Simulation summary

According to mBEEF, Mg3P2 (space group C2/m) (-2.4% biaxial strain in the (001) plane) has an energy relative to the unstrained cell of 10.62 meV/atom and a mean in-plane stress, positive in tension of -3.688 GPa.
At the MACE-MPA-0 (machine-learned potential) level, HfZrPt2Pd4 (space group P4/mmm) (+1.6% biaxial strain in the (110) plane) shows an energy relative to the unstrained cell of 8.046 meV/atom and a mean in-plane stress, positive in tension of 4.776 GPa.